{"formula": "Ni2RhZn", "sg": "I4/mmm", "xc": "r²SCAN", "volume [Å³ per atom]": 12.0}